OsLiCs₂C₆N₆ (space group Fm3̄m) by DFT (r2SCAN) => total magnetic moment per atom 0.06 μ_B/atom
Zr4Pt4SnGeSi2 (space group Pm), -1.2% uniaxial strain along [001] by PET-OMAD-S (machine-learned potential) => strain energy 1.428 meV atom⁻¹, uniaxial normal stress (compression negative) -1.982 GPa
Sn₂TiS₄Se₂ (space group Cm) by r2SCAN+D3(BJ) => conduction-band effective mass 0.77 m0
magnesium iron oxide Mg₇FeO₈ (space group P4/mmm) by OFR2 => total magnetic moment per atom 0.25 μ_B/atom
V₂Mn₃Al intermetallic (space group P4/mmm) by DFT-PBEsol => density of states N(E) averaged over approximately E_F ± 0.2 eV 0.810 states/eV per atom, electron spin polarization in an energy window around E_F -76.16 %, largest single-site spin moment (m_max) 0.972 μ_B
Sc3ZnN (space group Cmcm) by DFT (r2SCAN) => enthalpy of formation -1.02 eV/atom
CaIrPb₂ intermetallic (space group Cmcm), biaxially strained by -2% in the (001) plane by hybrid DFT (HSE06) => computed band gap 0.00 eV
Zn₈SeS₃Te₄ (space group C2) by PET-OMat-S (machine-learned potential) => G_VRH 25.33 GPa, Young's modulus E in the Hill approximation 65.43 GPa, Hill-averaged Poisson ratio 0.292, polycrystalline longitudinal elastic wave velocity v_l 4.142 km/s, speed of sound (shear waves, polycrystal) 2.246 km/s, Debye temperature derived from elastic moduli 255.2 K